DFT results

[r2SCAN+rVV10] EuYAgTe3 (Cmcm): shortest Ag–Te distance = 2.77 angstrom, shortest Y–Te distance = 3.10 angstrom, shortest Eu–Te distance = 3.28 angstrom
[r2SCAN shifted to the HSE06 gap] GdHoCu2O2S2 (P4mm) (remark: 4f levels left out): calculated E_onset − E_g = 0.05 eV, direct optical absorption onset E_onset at 10 μm⁻¹ = 3.43 eV, direct contribution to the absorption coefficient at 589 nm = 0.00 per μm, photovoltaic efficiency limit of a 0.5 μm film from direct optical transitions = 7.5 %